DFT results

Task: estimate the hybrid DFT (HSE06) result for substitutional Rh on the Si site in β-Si3N4 (charge -1, spin 1, about C1 symmetry, nucleus: Si with 4 N at 1.66 to 1.75 Å, 3.11 Å from the atom with the most spin) (remark: the isotropic part lacks core polarization).
Answer: isotropic hyperfine constant a(²⁹Si) -6.25 MHz and ²⁹Si dipolar hyperfine coupling T (A∥ = a_iso + 2T) 0.59 MHz

Task: estimate the RPBE at r²SCAN's lattice result for Sr on Hf's site next to interstitial H in HfO2 in Pca21 (charge -1, C1 symmetry, local vibrational mode: the 3rd highest of 3, a bend or wag of H across its bond to O) (remark: the structure may be metastable in r2SCAN; may lie within the host's longitudinal optical band).
Answer: wave number within the harmonic approximation 802 cm^-1

Q: What does DFT (r2SCAN) give for a Zn atom (bonded to 4 O; 3.67 Å from the defect) at interstitial H (charge -1; as H on metal; nearest metals Ga at 1.7 Å, Zn at 2.2 Å, In at 2.2 Å, Zn at 2.8 Å and In at 3.1 Å) in amorphous In-Ga-Zn oxide (In:Ga:Zn = 1:1:2) (remark: not checked against measurements; a learned potential made the glass; usually not the lowest form at this charge; without the cell's charged background, about 0.2 eV higher per unit of positive charge; with the core hole its sign may differ)?
A: The Zn 1s XPS binding energy shift (initial-state approximation) referenced to the mean of all Zn sites in the defect-free film is -0.32 eV and the initial-state Zn 1s core-level binding energy shift relative to the same atom in the defect-free structure is 0.00 eV.

Q: What does ωB97M-V/SMD//B3LYP-D4 give for HF2⁻-induced Si–C bond scission in Si(OH)3–CH3 (low-k OSG cluster model) in aqueous solution (with 1 more explicit water and 1 M etchant, adduct-forming associative path) (remark: this method missed its lab check; with so few waters the separated reactants lie too high, so the etchant seems too reactive)?
A: The ΔG_RC relative to isolated reactants (T = 25 °C) is 7.2 kJ mol⁻¹, the Gibbs energy of activation Δ‡G for TS1 measured from the isolated reactants (formation of the Si-F bond, 25 °C) is 55.3 kJ mol⁻¹, the Gibbs energy of the addition intermediate at 25 °C measured from the isolated reactants is 40.2 kJ mol⁻¹, the G(TS2) − ΣG(isolated reactants) for Si–C bond breaking with H transfer at 25 °C is 147.5 kJ mol⁻¹ and the Gibbs energy ΔG of the post-reactive complex relative to the reactants at infinite separation (25 °C) is -82.0 kJ mol⁻¹.

Task: estimate the PBEsol ΔSCF on r²SCAN+rVV10 geometries result for an O atom (in C5CrO5; bonded to C; accepting an H bond from O; one of 4 alike) of the adsorbed product of the step Cr(CO)6 → Cr(CO)5* + CO on OH-terminated α-cristobalite SiO2(101) bearing 4.9 single Si–OH groups per square nanometer (adsorption density 0.61 nm⁻²) (remark: not checked against measurements; the product may have lower forms).
Answer: ΔBE(O 1s) vs. O bonded to C in Cr(CO)6(g) -1.09 eV

Q: What does rev-vdW-DF2 give for an ordered monolayer of the thiol C12H26S (R-SH → RS* + H*, R = dodecyl, H* on a surface anion) on pristine RuO2(110) (coverage 2.55 molecules nm⁻², 1 per surface cell) (remark: r2SCAN+rVV10's magnetism here may be an artefact; without spin, though the layer may be magnetic)?
A: The number of gauche defects in the chains is 0 per cell, the number of adsorbate–surface bonds averaged over the molecules is 1 per molecule and the molecule–substrate bond length d(S–Ru) is 2.32 angstrom.

Task: estimate the transition-state theory on RPBE result for a lone Ti adatom on stepped Co(0001) at the B step (triangular microfacet) (remark: the same calculation in r2SCAN+rVV10 missed its lab check on barriers; the search for paths was incomplete; the prefactor is assumed, and may be tenfold off).
Answer: step-down rate per path via exchange with a step-edge atom at 25 °C 1.4e+06 s⁻¹, step-down rate per path via exchange with a step-edge atom at 100 °C 2.6e+07 s⁻¹, step-down rate per path via exchange with a step-edge atom at 250 °C 7.1e+08 s⁻¹ and step-down rate per path via exchange with a step-edge atom at 400 °C 4.5e+09 s⁻¹

Task: estimate the r²SCAN on HSE06 geometries result for B on Mg's site next to Li on Mg's site in MgO in Fm-3m (charge +1, spin 1/2, about Cs symmetry, nucleus: O with 6 Mg at 2.08 to 2.14 Å, 2.89 Å from the atom with the most spin, mean of 2 alike) (remark: HSE06, which gave the structure, may spread the hole too far; in a test radical the isotropic part was over 25% off the all-electron value).
Answer: isotropic hyperfine interaction with the oxygen-17 nucleus -4.52 MHz and uniaxial hyperfine constant b of the oxygen-17 nucleus (A∥ = a + 2b) -7.00 MHz

Task: estimate the r²SCAN+rVV10 + transition-state theory with a kT/h prefactor result for a Si-centred dangling bond with O₂Si back-bonds near the interface of SiO2 on Si(001), model #2 (0.9 Å into the amorphous SiO2 from interface 1, total charge 0, reaction: Si-Cl + H2O → Si-OH + HCl) (remark: one path at one site in one model; not checked against measurements).
Answer: lg(k_f/s⁻¹), ZPE-corrected, at 125 °C -4.5, lg(k_f/s⁻¹), ZPE-corrected, at 400 °C 2.8, log10(k_rev/s⁻¹) with zero-point energy correction at 125 °C -8.5 and log10(k_rev/s⁻¹) with zero-point energy correction at 400 °C 0.5

Task: estimate the ωB97M-V/C-PCM//B3LYP-D4 result for the aqueous InCl2(H2O)-OIn(OH)2(H2O) + H2O2 reaction (In–O cleaved, etchant O–O bond preserved, In2O3 cluster model) (3 additional explicit water molecules, 1 M etchant, pathway in which the metal first binds the incoming group) (remark: this method missed its lab check; the metal has fewer neighbors than in many solids, so may react far more easily than its film; the metal may hold too few waters; ωB97M-V's barriers on metals are below measured ones; forms with a further bridge, which can be much lower, were left out).
Answer: ΔG‡ at 25 °C (maximum rise in G from the reactants or any prior minimum) 42.3 kJ mol⁻¹ and decadic logarithm of the Eyring–Polanyi rate per bond in s⁻¹ at 25 °C with etchant at 1 mol dm⁻³ 5.4

Task: estimate the ωB97M-V/SMD//B3LYP-D4 result for the fifth transition state in the aqueous cleavage of the Ge-O bond of Ge(OH)F2-OSiH3 (a cluster model of SiGe's oxide) by OH⁻ (3 further explicit waters, etchant at 1 mol/L, associative path; at this point: Ge-O breaks).
Answer: Ge–O(leaving group) Wiberg bond index 0.09, IAO partial charge of the central Ge 1.78 e and IAO atomic charge on the departing O atom -0.90 e

Q: What does PBE0-D3(BJ)/SMD//B3LYP-D4 give for Si–Si bond scission by NH2O⁻ in water for the silicon model cluster SiH2(OH)–SiH3 (plus 3 explicit H2O, etchant conc. 1 M, proceeding associatively) (remark: this method missed its lab check)?
A: The ΔG_RC relative to isolated reactants (T = 25 °C) is -19.0 kJ mol⁻¹, the Gibbs energy of activation Δ‡G for TS1 measured from the isolated reactants (formation of the Si-O bond, 25 °C) is 12.7 kJ mol⁻¹, the Gibbs free energy of the first intermediate (adduct) relative to the separated reactants at 25 °C is -8.6 kJ mol⁻¹, the ΔG(TS2, Si–Si cleavage) vs. separated reactants at 25 °C is 20.8 kJ mol⁻¹, the relative Gibbs energy ΔG of INT2 (bond cleaved, incoming group bound to the central atom, 25 °C, separated reactants as zero) is -4.2 kJ mol⁻¹ and the Gibbs free energy of TS3 (H transfer) relative to the separated reactants at 25 °C is -1.1 kJ mol⁻¹.

Task: estimate the TASK on r²SCAN geometries result for rutile GeO2 (P42/mnm) with Ta on 2.08% of the Ge sites (7.5×10²⁰ cm⁻³) (periodic array of neutral dopants, at the undoped r2SCAN lattice, no spin-orbit coupling) (remark: not checked against measurements).
Answer: mean energy of the lowest Ta d resonance in the minority spin channel of the conduction band relative to the VBM 5.69 eV, lower band edge of the lowest minority-channel Ta d resonance in the conduction band with respect to the VBM 5.59 eV, top of the lowest Ta d level for minority spin inside the conduction band, VBM-referenced 5.86 eV, percent occupancy of the lowest minority-spin Ta d resonant level in the conduction band 0.0 % and percentage of the lowest minority-spin Ta d level in the conduction band residing on Ta 43 %

Task: estimate the DFT (r2SCAN) result for an O atom (bonded to 4 In; to 5 In without the defect; 3.68 Å from the defect) at an O vacancy holding one H (charge -1; as H on metal; the missing O was bonded to 3 In and 1 Ga; nearest metals Ga at 1.9 Å, In at 2.4 Å, In at 2.6 Å, In at 2.7 Å and In at 3.1 Å) in amorphous ternary oxide containing indium and gallium in a mole ratio of 1 to 1 (remark: such values missed their lab check; a learned potential made the glass; it may ionize in a larger cell; metals trap two of the electrons, and in HSE06 such forms are almost never as stable as charge +1; includes a lasting rearrangement of the glass).
Answer: NQCC C_Q for ¹⁷O 1.72 MHz and electric field gradient asymmetry parameter 0.65

Q: What does HSE06-D3(BJ)//r²SCAN+rVV10 give for the reaction O-H* + WF6 → O-WF5* + HF (first ligand exchange) on hydroxylated m-ZrO2(001) with 7.5 bridging OH per nm² (slab area 1.07 nm² per cell) (remark: r2SCAN+rVV10 missed its lab check on barriers)?
A: The ΔE‡ relative to the adsorbed reactants is 1.00 eV, the transition state energy E_TS referenced to the non-interacting reactants is -0.54 eV, the activation barrier for the reverse reaction, starting from the adsorbed products is 1.54 eV and the overall barrier E_b (biggest climb from any state to a downstream state, up to and including desorption) is 1.00 eV.

Task: estimate the DFT (r2SCAN) result for P substituting for B at the B core of a 30° Shockley partial in BAs in F-43m (Burgers vector 1/6⟨112⟩, line along ⟨110⟩, glide plane (111), core structure: glide set, with its core atoms paired along the line, one defect per 13.5 Å of line) (remark: not checked against measurements; includes the potential of a charged line, which depends on the cell).
Answer: core-site defect level (+2/+1) above bulk E_v 0.56 eV